Computed values

W$_2$S$_3$Te (space group P3m1, No. 156), +2% axial strain in the [11-20] direction
functional: r²SCAN+D3(BJ)
energy relative to the unstrained cell: 4.979 meV/atom
uniaxial stress, positive in tension: 3.982 GPa